Computed values

Calculations on Cs4ZnCdSb2H2 (Pm) with DFT (r2SCAN) yield an energy of mixing from Cs2CdSbH and Cs2ZnSbH in the P21/m structure of 5.040 meV/atom.